Computed values

formula, symmetry, system, functional, remark, result, experiment
Pt2P3N, P21, -, PBEsol, without LO-TO splitting, top optical phonon 686 cm⁻¹, -
magnesium silicide, Fm-3m, applied [001]–[110] shear of +1.5%, LDA, -, energy relative to the unstrained cell 0.722 meV/atom; shear stress 0.732 GPa, -
BeZn3O4, I-42m, pressurized to 2.5 GPa, PBEsol, -, lowest optical phonon at the zone centre (negative if imaginary) 136.5 cm⁻¹, -
Sc2S, P-3m1, "uniaxial ε_[1-100] = +3.6%, ε_⊥ = 0", r2SCAN, -, mean distance to the nearest neighbour 2.571 Å; shortest distance from S to its first shell of neighbours 2.571 Å; longest distance from S to its first shell of neighbours 2.609 Å, -
Ti2FeB6, R-3m, -, PET-OMat-S (machine-learned potential), -, volume 8.3 Å³ per atom, -
TlAlO2, P63/mmc, -, PBEsol, -, density of states within about 0.2 eV of the Fermi level 0.098 states/eV per atom, -
beta-gallium(II) sulfide, P63/mmc, "uniaxial ε_[11-20] = +3%, ε_⊥ = 0", optB88-vdW, -, "energy relative to the unstrained cell 6.239 meV/atom; uniaxial stress, positive in tension 2.907 GPa", -
tetra-auricupride (AuCu), -, -, TPSS, -, density of states within about 0.2 eV of the Fermi level 0.286 states/eV per atom; mean Fermi velocity 9.550 10⁵ m/s, -
Pb3SnS2Se2, Cmmm, -, HISS+SOC, doubtful: the gap is so narrow that the bands may be crossed or inverted, calculated smallest direct gap 0.150 eV, -
Ta2VCo2Ni, C2/m, -, PET-OMat-S (machine-learned potential), -, energy of formation -0.26 eV per atom, -
YCuTeS, Cm, -, HSE06, -, calculated band gap 1.57 eV, -
CaAgZn2, R-3m, -, HSE06, -, density of states within about 0.2 eV of the Fermi level 0.362 states/eV per atom; mean Fermi velocity 9.897 10⁵ m/s, -
germanium disulfide, P21/c, -, r²SCAN+D3(BJ), -, energy of formation -0.47 eV per atom, GeS2 (phase not stated): formation enthalpy -125.4 kJ/mol (298 K)
Ba3MgO, Pm-3m, -, PBEsol, -, Poisson's ratio (Hill average) 0.309; longitudinal speed of sound in a polycrystal 3.232 km/s; transverse speed of sound in a polycrystal 1.699 km/s; elastic Debye temperature 176.0 K, -
BeHg2Te3, Cmc21, -, r2SCAN, doubtful, mean lattice thermal conductivity at 300 K 0.966 W/(m K); mean lattice thermal conductivity at 300 K with a single isotope of each element 0.968 W/(m K), -
PtIn2, Fm-3m, +1.5% uniaxial strain along [110], WC, -, "density of states within about 0.2 eV of the Fermi level 0.382 states/eV per atom; mean Fermi velocity 11.31 10⁵ m/s; energy relative to the unstrained cell 1.330 meV/atom; uniaxial stress, positive in tension 1.159 GPa", -
SiGeN2O, P21, -, r2SCAN, -, highest zone-centre vibration of the computed cell 1011 cm⁻¹; energy of mixing from Si2N2O and Ge2N2O in the Cmc21 structure 2.642 meV/atom, -
Mg3Te2Cl2, I213, -, HSE06, -, energy of formation -1.33 eV per atom, -
SrCa2Cd3O6, C2/m, -, HSE06, -, energy of formation -1.99 eV per atom, -
Zn2ZrN2, P-3m1, cell parameters taken from Mg2ZrN2, SG4, -, density of states within about 0.2 eV of the Fermi level 0.126 states/eV per atom, -
MgPb2S2Se, I4/mmm, pressurized to 8 GPa, r2SCAN, -, lowest optical phonon at the zone centre (negative if imaginary) 37.59 cm⁻¹, -
magnesium boron nitride, P4/mmm, applied [110]–[001] shear of +3.6%, LDA, -, calculated smallest direct gap 0.562 eV, -
TaAsO5, P4/nmm, -, MACE-MPA-0 (machine-learned potential), -, shear modulus (Hill average) 57.08 GPa; Young's modulus (Hill average) 146.0 GPa; elastic constant C11 248.8 GPa; elastic constant C12 63.36 GPa; elastic constant C13 68.87 GPa; elastic constant C33 132.8 GPa, -
MgYNO, Pmc21, -, PBEsol, -, static permittivity 15.4, -